Computed values

1. Pt diffusion in bulk fcc Cu: PBEsol (remark: the same calculation in r2SCAN missed its lab check) E_a (diffusion, incl. any defect formation) 2.43 eV
2. intergranular diffusion of H along the Σ5 (310)[001] symmetrical tilt boundary in fcc Ag: PBEsol (remark: the same calculation in r2SCAN missed its lab check) activation energy for diffusion along [001] (including any defect formation energy) 0.12 eV, activation energy for diffusion along [1-30] (including any defect formation energy) 0.16 eV, minimum activation energy over directions, referenced to bulk diffusion -0.13 eV, activation enthalpy of s·δ·D_gb relative to volume diffusion, lowest-energy direction -0.33 eV
3. O diffusion along the Σ9 (114)[1-10] symmetric tilt grain boundary in bcc Mo: PBEsol (remark: the same calculation in r2SCAN missed its lab check) activation energy for diffusion along [1-10] (including any defect formation energy) 0.85 eV, activation energy for diffusion along [22-1] (including any defect formation energy) 2.44 eV
4. Ag migration along the Σ9 (221)[1-10] symmetrical tilt grain boundary in fcc Au: RPBE (remark: the same calculation in r2SCAN missed its lab check) activation energy for diffusion along [1-10] (including any defect formation energy) 0.71 eV, activation energy for diffusion along [11-4] (including any defect formation energy) 0.80 eV